rVV10 run on Pt3SSe5 (P3m1, #156), +2% biaxial strain in the (0001) plane finished: density of states within about 0.2 eV of the Fermi level = 0.216 states/eV per atom
PBE+D3(BJ) run on Pt2SSe3 (Cm), +0.8% biaxial strain in the (100) plane finished: density of states within about 0.2 eV of the Fermi level = 0.202 states/eV per atom, energy relative to the unstrained cell = 1.442 meV/atom, mean in-plane stress, positive in tension = 1.591 GPa
WC run on AlCoAg2 (P4/mmm, #123), at 4 GPa (remark: doubtful) finished: density of states within about 0.2 eV of the Fermi level = 0.559 states/eV per atom
DFT-LDA run on W2S3Se (P3m1) (remark: doubtful) finished: density of states within about 0.2 eV of the Fermi level = 0.337 states/eV per atom
DFT (PBEsol) run on Nb2AsP (Imm2, #44), -1.5% biaxial strain in the (001) plane finished: density of states within about 0.2 eV of the Fermi level = 0.186 states/eV per atom, energy relative to the unstrained cell = 8.488 meV/atom, mean in-plane stress, positive in tension = -5.401 GPa
DFT (PBEsol) run on B2 AlRh (Pm-3m) (remark: doubtful) finished: density of states within about 0.2 eV of the Fermi level = 0.276 states/eV per atom, mean Fermi velocity = 5.634 10⁵ m/s
DFT (PBEsol) run on Ir, at 4 GPa finished: density of states within about 0.2 eV of the Fermi level = 0.899 states/eV per atom, mean Fermi velocity = 8.050 10⁵ m/s
RPBE run on Zr3NbN4 (Cmmm, #65) finished: density of states within about 0.2 eV of the Fermi level = 0.395 states/eV per atom
DFT (PBE) run on V3ZrN4 (Cmmm, #65) (remark: not the ground state; doubtful) finished: density of states within about 0.2 eV of the Fermi level = 0.699 states/eV per atom, spin polarisation near the Fermi level = 33.30 %, largest spin moment on one atom = 0.764 μB
r2SCAN meta-GGA run on Nb2Si (P-3m1, #164) finished: density of states within about 0.2 eV of the Fermi level = 0.465 states/eV per atom, mean Fermi velocity = 6.095 10⁵ m/s
DFT-LDA run on ZnNi4Mn2Ge (C2/m, #12), +2.4% uniaxial strain along [001] finished: density of states within about 0.2 eV of the Fermi level = 0.540 states/eV per atom, spin polarisation near the Fermi level = -11.75 %, largest spin moment on one atom = 3.467 μB
WC run on NiTa2 (Fm-3m), +0.8% uniaxial strain along [001] finished: density of states within about 0.2 eV of the Fermi level = 1.218 states/eV per atom
r2SCAN meta-GGA run on TiCrTaC (P-3m1, #164), at 15 GPa finished: density of states within about 0.2 eV of the Fermi level = 0.843 states/eV per atom
DFT (PBE) run on RuVO4 (Cmmm, #65), +2% biaxial strain in the (001) plane, other dimensions held finished: density of states within about 0.2 eV of the Fermi level = 0.629 states/eV per atom, energy relative to the unstrained cell = 13.47 meV/atom, mean in-plane stress, positive in tension = 10.35 GPa
r2SCAN meta-GGA run on α-Ta2C finished: density of states within about 0.2 eV of the Fermi level = 0.219 states/eV per atom, mean Fermi velocity = 5.032 10⁵ m/s
LAK run on CuAgIn5Sn (P4mm) (remark: doubtful) finished: density of states within about 0.2 eV of the Fermi level = 0.330 states/eV per atom